Relaxed structures from a DFT study of Fe on Ga's site near the interface of amorphous Al2O3 on amorphous InGaZnO4

They can include metastable forms and reference structures, such as a clean host or a free molecule. Learned potentials proposed many of the starting structures, and made any amorphous part.

A periodic cell (Al52FeGa19In20O158Zn20, net moment 3 μB), relaxed in r2SCAN:
270
Lattice="11 0 0 0 11 0 0 0 25.6374" pbc="T T T"
O 7.573 9.476 0.227
O 0.291 9.918 0.242
Fe 8.204 3.69 0.462
In 2.571 3.959 0.478
Zn 6.918 0.238 0.662
Zn 3.553 0.553 0.68
O 5.723 7.181 0.674
Ga 5.711 5.297 1.079
In 3.583 7.501 1.072
O 1.39 7.707 1.133
In 9.415 9.099 1.051
O 5.867 3.224 1.186
O 8.929 5.265 1.167
In 10.924 6.136 1.17
O 3.849 5.379 1.308
O 3.073 2.216 1.642
O 9.091 2.705 1.645
Zn 0.013 2.903 1.619
O 3.351 9.812 1.578
O 0.373 0.986 1.729
Zn 1.478 9.62 1.838
O 0.913 4.481 2.195
O 5.818 0.278 2.346
O 9.646 7.532 2.529
O 8.805 10.595 2.473
Ga 5.807 2.106 2.582
O 6.38 5.549 2.885
Zn 8.43 5.816 3.009
Ga 10.381 0.292 3.098
O 4.289 7.696 3.086
Ga 2.841 2.027 3.439
O 0.411 9.721 3.494
In 4.278 9.875 3.475
Zn 8.87 2.866 3.579
O 1.057 6.717 3.72
O 7.182 2.065 3.812
O 4.6 2.668 3.897
Zn 4.984 4.681 3.987
Ga 1.333 4.873 3.983
Ga 10.736 7.974 3.971
O 2.9 0.351 4.132
In 7.383 10.906 4.135
O 9.365 4.546 4.293
Zn 2.876 7.117 4.28
In 6.022 7.313 4.296
O 1.631 3.004 4.373
O 10.116 1.459 4.495
O 6.03 9.376 4.452
O 3.203 5.183 4.572
O 7.925 6.881 5
Zn 1.612 10.187 5.039
O 2.967 8.833 5.133
Ga 5.693 2.409 5.525
O 6.172 4.209 5.542
O 8.766 10.064 5.495
Zn 0.118 2.957 5.676
O 10.642 8.117 5.77
O 6.568 0.877 5.937
O 0.845 4.908 5.908
In 8.27 4.981 5.99
O 5.052 6.817 6.13
In 2.782 4.045 6.391
In 9.768 0.543 6.511
O 4.119 2.32 6.595
In 8.661 8.235 6.604
Zn 0.278 6.534 6.743
O 0.827 10.744 6.728
In 3.875 8.29 6.945
O 9.697 2.631 7.025
Zn 2.716 0.924 7.118
O 1.476 2.525 7.187
O 4.129 10.394 7.32
Zn 5.637 5.39 7.384
O 9.394 6.296 7.399
O 1.736 7.678 7.609
In 6.338 10.817 7.675
O 7.412 4.433 7.817
O 7.019 8.802 7.795
Ga 0.803 9.289 7.897
O 3.985 4.505 8.036
O 8.418 0.41 8.158
In 8.07 2.553 8.525
O 6.057 1.876 8.643
Ga 4.391 2.711 8.563
O 10.101 9.035 8.605
In 0.234 3.047 8.812
Zn 8.527 5.513 9.044
O 3.31 1.165 9.124
O 4.181 8.319 9.055
Ga 3.858 10.213 9.231
O 5.913 6.11 9.271
O 1.936 9.757 9.35
O 10.934 1.098 9.507
Zn 2.24 7.589 9.579
O 9.431 3.807 9.651
In 6.296 8.144 9.662
O 5.684 10.387 9.812
O 1.69 3.891 10.011
In 9.338 10.937 10.017
Zn 1.627 0.512 10.117
Ga 9.978 7.898 10.124
O 8.306 7.07 10.227
Ga 4.683 5.28 10.341
O 4.531 3.413 10.386
O 0.474 6.91 10.366
Zn 6.091 1.266 10.555
O 8.044 1.519 10.588
O 3.191 6.402 10.764
Ga 2.875 2.998 11.199
O 9.755 9.364 11.293
In 1.198 5.319 11.598
O 2.17 1.39 11.697
In 9.182 2.848 11.735
O 3.387 9.364 11.81
O 5.432 5.925 12.014
Zn 7.523 6.283 11.973
Ga 4.223 7.508 11.965
O 5.898 8.481 11.955
O 5.207 1.219 12.236
O 10.956 3.668 12.259
O 8.115 4.538 12.39
Zn 5.005 10.323 12.387
O 2.837 4.231 12.536
O 10.11 1.049 12.737
Ga 0.929 1.258 13.035
Ga 9.8 8.941 13.097
O 8.306 7.752 13.209
Ga 2.294 9.123 13.311
Zn 4.353 4.892 13.43
O 0.55 8.278 13.4
O 3.263 7.363 13.499
O 0.587 5.613 13.633
Ga 5.929 2.032 13.681
O 7.785 2.18 13.746
Ga 6.696 8.438 13.766
O 1.53 10.748 13.906
O 5.874 3.836 14.012
Al 7.75 4.062 14.05
Al 0.066 3.993 14.053
O 6.255 10.193 14.059
O 0.99 2.506 14.332
Al 0.656 6.988 14.635
O 9.492 9.937 14.588
In 9.312 1.071 14.776
O 9.438 3.8 14.831
O 7.472 5.586 15.026
O 3.128 9.243 15.095
O 5.745 7.613 15.218
O 4.136 5.703 15.334
Al 3.656 7.517 15.317
O 5.324 1.451 15.372
O 10.215 7.242 15.599
Al 1.955 10.442 15.648
O 1.984 6.785 15.73
Al 6.191 10.931 15.666
O 3.08 3.407 15.826
Al 5.836 5.695 15.824
Al 8.653 6.492 16.04
Al 1.415 2.523 16.078
O 0.673 4.27 16.073
Al 2.459 5.057 16.073
Al 9.838 8.98 16.056
O 7.834 0.31 16.216
O 2.256 1.002 16.308
Al 4.604 2.764 16.41
O 8.196 8.248 16.354
O 0.473 9.672 16.373
O 10.538 1.874 16.462
Al 9.826 3.576 16.659
O 5.754 4.105 16.772
O 5.539 9.754 16.793
Al 6.523 8.223 16.932
O 8.081 2.806 17.23
O 8.934 5.146 17.183
O 3.969 7.67 17.284
O 6.657 6.394 17.364
Al 7.292 4.321 17.62
O 2.733 10.166 17.698
Al 7.905 1.151 17.772
O 2.529 5.222 17.843
Al 4.196 9.316 17.845
O 4.301 1.939 17.927
Al 2.639 1.058 18.146
O 1.544 2.587 18.057
Al 0.988 9.59 18.087
Al 2.743 6.883 18.329
O 10.322 3.516 18.494
O 6.491 0.536 18.644
Al 10.892 1.797 18.648
Al 1.167 4.314 18.631
O 1.38 7.951 18.558
O 10.192 9.1 18.569
O 6.76 8.505 18.712
O 0.874 0.215 18.836
O 9.328 0.818 18.758
O 0.125 5.749 18.892
Al 7.214 6.789 19.145
Al 9.469 5.042 19.227
O 7.482 4.733 19.332
O 8.951 6.829 19.34
Al 10.702 7.441 19.279
Al 5.12 1.515 19.471
O 4.56 9.347 19.627
Al 9.481 10.308 19.664
Al 6.388 9.971 19.789
O 3.34 0.89 19.887
O 3.474 6.75 19.937
O 1.909 4.255 20.324
O 5.956 6.386 20.339
O 0.46 1.933 20.456
O 5.983 2.8 20.458
O 7.994 10.187 20.519
Al 0.977 0.213 20.727
Al 4.856 7.767 20.736
Al 6.157 4.622 20.782
O 5.563 0.348 20.876
O 2.067 9.768 20.854
Al 3.763 10.471 20.95
O 9.796 4.691 20.957
O 0.117 7.483 21.003
Al 2.965 5.489 21.054
O 10.446 10.384 21.092
Al 1.335 3.02 21.466
O 6.214 8.77 21.455
O 4.388 4.584 21.638
Al 6.593 1.642 21.826
Al 0.084 5.788 21.828
Al 1.667 8.185 21.773
O 3.632 8.263 22.004
O 1.857 6.314 22.15
Al 7.588 9.62 22.144
O 8.251 2.307 22.234
O 7.194 4.856 22.29
Al 8.858 4.161 22.37
O 1.001 0.476 22.546
O 2.722 2.443 22.479
O 0.555 4.039 22.639
O 3.868 10.929 22.768
Al 4.154 3.374 22.913
Al 10.606 10.254 22.881
O 6.956 0.086 23.013
O 9.06 9.091 23.003
O 5.624 2.411 23.134
O 9.826 5.969 23.096
Al 2.476 0.861 23.309
O 0.763 8.862 23.284
O 5.043 6.442 23.613
Al 4.149 7.903 23.631
Al 6.595 5.749 23.71
Al 9.289 7.472 23.764
Al 5.341 10.818 23.756
Al 8.749 1.793 23.886
O 9.354 3.546 24.084
O 10.001 0.545 24.201
O 7.592 7.157 24.2
Al 0.092 3.967 24.306
O 5.354 9.116 24.271
O 4.059 3.478 24.683
O 2.83 8.035 24.764
O 2.152 0.559 24.973
Al 5.731 2.674 25.015
Al 1.048 8.388 25.016
O 6.684 4.589 25.086
O 5.209 0.824 25.234
O 7.53 1.979 25.21
O 0.983 5.165 25.229
O 10.257 7.666 25.249
Al 6.564 8.211 25.203
O 0.573 2.599 25.334
Al 0.441 0.756 25.495

A periodic cell (Al52FeGa19In20O158Zn20, net moment 5 μB), relaxed in r2SCAN:
270
Lattice="11 0 0 0 11 0 0 0 25.6374" pbc="T T T"
O 7.579 9.478 0.229
O 0.281 9.922 0.243
Fe 8.253 3.723 0.411
In 2.567 3.954 0.483
Zn 6.924 0.249 0.644
O 5.699 7.203 0.644
Zn 3.551 0.553 0.671
Ga 5.697 5.322 1.054
O 8.987 5.293 1.142
In 3.579 7.52 1.071
O 1.397 7.729 1.132
In 9.415 9.093 1.062
O 5.972 3.228 1.183
In 10.961 6.155 1.195
O 3.846 5.384 1.304
O 3.111 2.222 1.636
O 3.357 9.818 1.579
O 0.423 0.968 1.748
O 9.095 2.626 1.678
Zn 10.996 2.889 1.655
Zn 1.48 9.656 1.839
O 0.931 4.468 2.192
O 5.846 0.281 2.343
O 9.656 7.542 2.548
O 8.825 10.579 2.496
Ga 5.847 2.108 2.581
O 6.401 5.567 2.855
Zn 8.454 5.831 3.002
Ga 10.394 0.298 3.105
O 4.304 7.699 3.081
Ga 2.869 2.028 3.432
O 0.43 9.724 3.506
In 4.296 9.878 3.47
Zn 8.892 2.853 3.585
O 1.066 6.713 3.702
O 7.191 2.068 3.847
O 4.626 2.678 3.88
Zn 5.008 4.688 3.971
Ga 1.353 4.869 3.979
Ga 10.754 7.983 3.982
O 2.927 0.355 4.133
In 7.402 10.903 4.147
O 9.364 4.551 4.279
Zn 2.887 7.119 4.272
In 6.035 7.316 4.3
O 1.658 3.001 4.369
O 10.142 1.449 4.519
O 6.042 9.378 4.453
O 3.222 5.186 4.56
O 7.935 6.886 5.006
Zn 1.634 10.196 5.041
O 2.979 8.831 5.131
Ga 5.723 2.41 5.512
O 6.184 4.219 5.532
O 8.781 10.059 5.513
Zn 0.143 2.941 5.677
O 10.662 8.11 5.781
O 6.582 0.872 5.949
O 0.861 4.902 5.898
In 8.281 4.983 5.984
O 5.063 6.817 6.13
In 2.803 4.039 6.378
In 9.786 0.536 6.529
O 4.142 2.32 6.584
In 8.679 8.232 6.618
Zn 0.292 6.521 6.747
O 0.845 10.74 6.732
In 3.883 8.286 6.946
O 9.718 2.63 7.034
Zn 2.737 0.923 7.114
O 1.497 2.522 7.185
O 4.14 10.389 7.32
Zn 5.647 5.389 7.383
O 9.408 6.287 7.4
O 1.75 7.668 7.611
In 6.35 10.813 7.683
O 7.421 4.429 7.81
O 7.03 8.799 7.803
Ga 0.814 9.279 7.893
O 3.995 4.503 8.03
O 8.428 0.408 8.171
In 8.078 2.551 8.525
O 6.065 1.876 8.647
Ga 4.401 2.71 8.559
O 10.111 9.025 8.599
In 0.241 3.045 8.806
Zn 8.532 5.509 9.044
O 3.32 1.164 9.122
O 4.19 8.315 9.057
Ga 3.866 10.209 9.229
O 5.922 6.103 9.274
O 1.945 9.752 9.348
O 10.941 1.095 9.502
Zn 2.247 7.586 9.581
O 9.437 3.805 9.654
In 6.301 8.139 9.666
O 5.688 10.387 9.818
O 1.69 3.891 10.01
In 9.344 10.946 10.035
Zn 1.634 0.509 10.11
Ga 9.983 7.896 10.122
O 8.313 7.066 10.229
Ga 4.689 5.278 10.344
O 4.532 3.412 10.384
O 0.48 6.91 10.369
Zn 6.091 1.27 10.558
O 8.044 1.524 10.594
O 3.196 6.398 10.766
Ga 2.876 2.997 11.195
O 9.758 9.36 11.293
In 1.198 5.317 11.6
O 2.169 1.389 11.694
In 9.183 2.854 11.734
O 3.387 9.36 11.813
O 5.433 5.923 12.018
Zn 7.525 6.283 11.975
Ga 4.222 7.505 11.968
O 5.898 8.478 11.956
O 5.203 1.219 12.238
O 10.959 3.664 12.262
O 8.114 4.539 12.393
Zn 5.004 10.322 12.383
O 2.835 4.226 12.537
O 10.107 1.047 12.73
Ga 0.927 1.258 13.031
Ga 9.799 8.939 13.097
O 8.304 7.752 13.211
Ga 2.291 9.121 13.312
Zn 4.348 4.891 13.432
O 0.548 8.277 13.404
O 3.259 7.359 13.501
O 0.584 5.611 13.635
Ga 5.924 2.032 13.683
O 7.78 2.178 13.748
Ga 6.692 8.437 13.766
O 1.528 10.748 13.904
O 5.87 3.836 14.014
Al 0.064 3.991 14.057
Al 7.746 4.059 14.051
O 6.25 10.192 14.058
O 0.98 2.499 14.337
Al 0.651 6.986 14.638
O 9.49 9.938 14.588
In 9.308 1.071 14.773
O 9.434 3.796 14.833
O 7.467 5.584 15.027
O 3.121 9.24 15.099
O 5.739 7.61 15.217
O 4.128 5.7 15.338
Al 3.648 7.513 15.32
O 5.316 1.45 15.374
O 10.209 7.242 15.601
Al 1.949 10.441 15.646
O 1.977 6.782 15.736
Al 6.184 10.93 15.664
O 3.073 3.406 15.83
Al 5.83 5.692 15.821
Al 8.646 6.493 16.04
Al 1.409 2.522 16.081
O 0.666 4.269 16.072
Al 2.452 5.055 16.081
Al 9.832 8.98 16.056
O 7.827 0.31 16.213
O 2.249 1 16.311
Al 4.596 2.762 16.412
O 8.189 8.249 16.352
O 0.469 9.67 16.372
O 10.532 1.873 16.472
Al 9.819 3.577 16.659
O 5.746 4.103 16.772
O 5.53 9.752 16.789
Al 6.515 8.222 16.928
O 8.073 2.806 17.229
O 8.927 5.146 17.184
O 3.961 7.665 17.291
O 6.651 6.393 17.361
Al 7.284 4.321 17.618
O 2.728 10.164 17.702
Al 7.895 1.151 17.768
Al 4.19 9.312 17.845
O 4.292 1.939 17.93
O 2.519 5.217 17.855
Al 2.631 1.057 18.148
O 1.537 2.588 18.061
Al 0.984 9.588 18.087
Al 2.735 6.88 18.338
O 10.312 3.518 18.496
O 6.48 0.534 18.64
Al 10.879 1.795 18.635
Al 1.153 4.311 18.642
O 1.372 7.949 18.564
O 10.186 9.099 18.565
O 6.747 8.505 18.708
O 0.864 0.216 18.829
O 9.316 0.817 18.755
O 0.114 5.751 18.892
Al 7.202 6.79 19.141
Al 9.456 5.046 19.222
O 7.472 4.737 19.328
O 8.939 6.834 19.334
Al 10.691 7.441 19.277
Al 5.112 1.511 19.472
O 4.55 9.344 19.628
Al 9.472 10.306 19.657
Al 6.377 9.97 19.787
O 3.331 0.887 19.891
O 3.456 6.745 19.954
O 1.872 4.255 20.349
O 5.944 6.386 20.335
O 0.44 1.931 20.448
O 5.987 2.8 20.45
O 7.985 10.177 20.511
Al 0.964 0.215 20.718
Al 4.845 7.763 20.744
Al 6.153 4.622 20.777
O 2.045 9.766 20.839
O 5.562 0.349 20.875
Al 3.744 10.46 20.949
O 9.775 4.708 20.954
O 0.101 7.48 21.007
Al 2.949 5.48 21.067
O 10.432 10.386 21.09
Al 1.293 3.011 21.481
O 6.202 8.769 21.457
O 4.377 4.572 21.637
Al 6.6 1.653 21.814
Al 0.06 5.787 21.824
Al 1.653 8.185 21.769
O 3.608 8.29 21.995
Al 7.585 9.615 22.137
O 8.262 2.338 22.245
O 1.832 6.3 22.163
O 7.184 4.864 22.29
Al 8.861 4.193 22.395
O 0.996 0.479 22.535
O 2.692 2.461 22.495
O 0.461 3.997 22.654
O 3.859 10.941 22.76
Al 4.142 3.368 22.916
Al 10.602 10.252 22.875
O 6.974 0.098 22.996
O 9.054 9.082 22.999
O 5.612 2.399 23.121
O 9.793 5.947 23.104
Al 2.465 0.866 23.307
O 0.758 8.867 23.279
O 5.016 6.481 23.553
Al 4.138 7.947 23.622
Al 6.555 5.773 23.686
Al 5.344 10.852 23.738
Al 9.276 7.467 23.772
Al 8.721 1.746 23.873
O 10.005 0.54 24.192
O 9.306 3.543 24.192
O 7.575 7.163 24.195
Al 0.076 3.958 24.342
O 5.359 9.147 24.254
O 4.055 3.466 24.688
O 2.826 8.062 24.762
O 2.143 0.556 24.969
Al 5.737 2.672 25.006
Al 1.042 8.402 25.014
O 6.607 4.619 25.056
O 5.189 0.832 25.227
O 7.505 1.91 25.166
O 0.983 5.165 25.232
O 10.261 7.667 25.245
Al 6.559 8.234 25.191
O 0.568 2.594 25.359
Al 0.439 0.755 25.505

A periodic cell (Al52FeGa19In20O158Zn20, charge -1, net moment 4 μB), relaxed in r2SCAN:
270
Lattice="11 0 0 0 11 0 0 0 25.6374" pbc="T T T"
O 7.581 9.484 0.22
O 0.282 9.933 0.228
Fe 8.233 3.709 0.481
In 2.563 3.956 0.481
Zn 6.952 0.269 0.645
O 5.693 7.196 0.618
Zn 3.56 0.563 0.67
Ga 5.704 5.31 1.04
In 3.577 7.52 1.063
O 1.399 7.743 1.127
In 9.417 9.098 1.063
O 5.958 3.221 1.177
O 9.039 5.285 1.182
In 10.975 6.159 1.208
O 3.85 5.386 1.288
O 3.118 2.226 1.634
Zn 10.983 2.906 1.65
O 3.357 9.824 1.568
O 0.454 0.969 1.743
O 9.114 2.566 1.727
Zn 1.477 9.682 1.834
O 0.966 4.462 2.184
O 5.852 0.285 2.338
O 8.817 10.593 2.478
Ga 5.829 2.111 2.579
O 9.65 7.566 2.553
O 6.401 5.565 2.844
Zn 8.467 5.829 3.005
Ga 10.382 0.328 3.082
O 4.295 7.702 3.071
Ga 2.857 2.034 3.427
O 0.42 9.743 3.5
In 4.291 9.88 3.463
Zn 8.876 2.862 3.601
O 1.05 6.716 3.689
O 7.163 2.086 3.861
O 4.61 2.689 3.879
Zn 5.005 4.694 3.965
Ga 1.353 4.872 3.978
Ga 10.75 8.003 3.982
O 2.926 0.361 4.129
In 7.392 10.907 4.136
O 9.382 4.55 4.3
Zn 2.874 7.128 4.261
In 6.031 7.312 4.29
O 1.654 3.005 4.376
O 6.037 9.375 4.442
O 10.141 1.452 4.52
O 3.219 5.198 4.56
O 7.935 6.883 4.998
Zn 1.626 10.209 5.034
O 2.968 8.836 5.126
Ga 5.726 2.415 5.501
O 6.175 4.23 5.536
O 8.771 10.056 5.495
Zn 0.132 2.96 5.674
O 10.664 8.121 5.785
O 6.566 0.866 5.943
O 0.866 4.913 5.9
In 8.278 4.985 5.988
O 5.066 6.825 6.131
In 2.805 4.05 6.382
In 9.783 0.537 6.505
O 4.145 2.329 6.587
In 8.665 8.232 6.599
Zn 0.285 6.526 6.748
O 0.845 10.747 6.736
In 3.874 8.288 6.94
O 9.719 2.633 7.038
Zn 2.733 0.931 7.107
O 1.497 2.531 7.184
O 4.133 10.393 7.322
Zn 5.647 5.391 7.375
O 9.402 6.299 7.406
O 1.746 7.67 7.617
In 6.342 10.816 7.68
O 7.417 4.427 7.815
O 7.031 8.807 7.806
Ga 0.811 9.282 7.891
O 3.997 4.509 8.046
O 8.425 0.411 8.149
In 8.079 2.549 8.52
O 6.065 1.872 8.65
Ga 4.402 2.709 8.556
O 10.113 9.038 8.621
In 0.24 3.048 8.8
Zn 8.529 5.51 9.042
O 3.312 1.171 9.124
O 4.186 8.316 9.058
Ga 3.858 10.212 9.228
O 5.927 6.106 9.272
O 1.94 9.757 9.354
O 10.926 1.119 9.554
Zn 2.249 7.589 9.583
O 9.434 3.807 9.657
In 6.301 8.142 9.661
O 5.673 10.389 9.836
O 1.694 3.882 10.015
In 9.338 10.915 9.997
Zn 1.626 0.515 10.111
Ga 9.987 7.89 10.131
O 8.316 7.06 10.24
Ga 4.687 5.273 10.326
O 4.54 3.406 10.389
O 0.487 6.909 10.382
Zn 6.096 1.274 10.559
O 8.05 1.505 10.593
O 3.197 6.392 10.766
Ga 2.882 2.986 11.194
O 9.767 9.356 11.304
In 1.208 5.309 11.598
O 2.178 1.379 11.704
In 9.197 2.84 11.714
O 3.386 9.348 11.821
O 5.436 5.914 12.013
Zn 7.527 6.264 11.967
Ga 4.224 7.496 11.968
O 5.897 8.471 11.966
O 5.206 1.215 12.244
O 10.963 3.661 12.26
O 8.119 4.519 12.395
Zn 5.017 10.315 12.356
O 2.838 4.213 12.541
O 10.114 1.057 12.764
Ga 0.937 1.254 13.041
Ga 9.8 8.926 13.099
O 8.307 7.735 13.221
Ga 2.296 9.114 13.318
Zn 4.356 4.884 13.42
O 0.554 8.27 13.416
O 3.265 7.347 13.506
O 0.595 5.6 13.642
Ga 5.923 2.024 13.691
O 7.776 2.168 13.772
Ga 6.693 8.428 13.763
O 1.532 10.742 13.915
O 5.871 3.83 14.023
Al 0.067 3.981 14.047
Al 7.753 4.043 14.052
O 6.259 10.184 14.06
O 0.996 2.503 14.343
Al 0.659 6.975 14.642
O 9.492 9.925 14.591
In 9.311 1.06 14.781
O 9.445 3.791 14.835
O 7.473 5.568 15.029
O 3.122 9.228 15.107
O 5.743 7.597 15.219
O 4.132 5.689 15.341
Al 3.655 7.502 15.32
O 5.319 1.439 15.383
O 10.216 7.229 15.605
O 1.984 6.773 15.742
Al 1.952 10.43 15.655
Al 6.191 10.919 15.665
O 3.078 3.396 15.84
Al 5.834 5.674 15.818
Al 8.652 6.48 16.037
Al 1.414 2.516 16.088
O 0.673 4.262 16.097
Al 2.46 5.047 16.085
Al 9.836 8.967 16.054
O 7.833 0.295 16.22
O 2.25 0.991 16.318
Al 4.599 2.749 16.421
O 8.194 8.234 16.355
O 0.469 9.661 16.381
O 10.539 1.867 16.476
Al 9.829 3.572 16.66
O 5.75 4.09 16.779
O 5.534 9.741 16.787
Al 6.518 8.208 16.925
O 8.078 2.796 17.227
O 8.931 5.137 17.183
O 3.967 7.656 17.292
O 6.654 6.379 17.36
Al 7.291 4.311 17.618
O 2.728 10.152 17.702
Al 7.896 1.142 17.772
Al 4.194 9.304 17.843
O 4.29 1.926 17.937
O 2.531 5.212 17.858
O 1.542 2.582 18.067
Al 0.985 9.58 18.097
Al 2.63 1.046 18.156
Al 2.742 6.875 18.34
O 10.312 3.51 18.499
O 6.481 0.523 18.637
Al 10.881 1.791 18.638
Al 1.156 4.309 18.633
O 1.374 7.938 18.56
O 10.191 9.092 18.578
O 6.755 8.494 18.703
O 0.865 0.214 18.829
O 9.319 0.811 18.757
O 0.113 5.743 18.883
Al 7.206 6.781 19.139
Al 9.46 5.035 19.231
O 7.481 4.721 19.329
O 8.941 6.822 19.338
Al 10.693 7.431 19.278
Al 5.109 1.493 19.477
O 4.555 9.33 19.622
Al 9.473 10.303 19.664
Al 6.378 9.957 19.786
O 3.329 0.865 19.895
O 3.461 6.745 19.957
O 1.877 4.261 20.339
O 5.942 6.37 20.32
O 5.984 2.786 20.445
O 0.443 1.933 20.451
O 7.986 10.173 20.51
Al 0.966 0.216 20.721
Al 4.853 7.751 20.747
Al 6.15 4.607 20.772
O 2.031 9.757 20.824
O 5.56 0.331 20.87
O 9.788 4.694 20.962
O 0.104 7.472 21.003
Al 3.74 10.429 20.959
Al 2.954 5.479 21.067
O 10.431 10.394 21.094
O 6.217 8.75 21.443
Al 1.302 3.019 21.476
O 4.377 4.56 21.625
Al 6.598 1.635 21.816
Al 0.074 5.785 21.837
Al 1.647 8.19 21.767
O 3.618 8.332 21.979
Al 7.583 9.611 22.138
O 8.253 2.322 22.231
O 1.851 6.32 22.159
O 7.182 4.864 22.274
Al 8.848 4.181 22.386
O 1.004 0.475 22.533
O 2.7 2.451 22.472
O 0.519 4.032 22.656
O 3.859 10.94 22.763
Al 4.142 3.359 22.91
Al 10.599 10.261 22.882
O 6.958 0.084 22.987
O 9.054 9.086 22.999
O 5.61 2.393 23.113
O 9.805 5.965 23.098
Al 2.47 0.871 23.305
O 0.757 8.871 23.273
O 5.016 6.497 23.483
Al 4.138 7.959 23.61
Al 6.545 5.773 23.673
Al 5.341 10.855 23.747
Al 9.275 7.471 23.776
Al 8.741 1.784 23.878
O 9.321 3.557 24.123
O 10.008 0.553 24.184
O 7.57 7.162 24.187
O 5.358 9.146 24.25
Al 0.072 3.981 24.333
O 4.041 3.457 24.676
O 2.824 8.062 24.747
O 2.147 0.575 24.967
Al 5.745 2.688 24.999
O 6.566 4.61 25.024
Al 1.039 8.407 25.012
O 5.195 0.838 25.226
O 7.514 1.916 25.16
O 0.987 5.179 25.227
O 10.26 7.677 25.243
Al 6.562 8.239 25.188
O 0.554 2.608 25.351
Al 0.443 0.77 25.504
